DFT results

| crystal | method | remark | reaction energy (each species adsorbed separately) [eV] |
|---|---|---|---|
| the reaction Ta(CH3)3Cl2* + Al* → Ta(CH3)3Cl* + AlCl* on Al-terminated Al3Ta(110) | optB88-vdW//rev-vdW-DF2 | this method puts whole depositions too far uphill; an adsorbed state has a lower form, perhaps behind a barrier | -1.38 |